Simulation summary

| crystal | symmetry | theory | remark | top zone-centre optical mode [cm-1] |
|---|---|---|---|---|
| LaScAl2 | P4/mmm | PET-OMat-S (machine-learned potential) | without LO-TO splitting | 246 |